First-principles data

Task: estimate the HSE06 result for Mn2S3 (R-3c) (at 1.5 GPa).
Answer: calculated Eg 0.0 eV